First-principles data

formula	space group	case	functional	remark	result
Ti3Te4	C2/m	(110) surface, 7.1 Å film	HSE06	-	CBM depth below vacuum 4.47 eV
Na4Zn2TiSnS2Se6	Cm	-	PBEsol	doubtful	hole conductivity effective mass (directional harmonic mean) 1.009 mₑ
Pt5Ag	P4/mmm	-	PET-MAD-S 1.6 (machine-learned potential)	-	average volume per atom 15.7 Å³/atom
Cs2LiCrI6	P-3m1	I_i⁰ center, 30-atom cell, μi = μi(pure element)	PET-OMat-S (machine-learned potential)	-	E_form 0.85 eV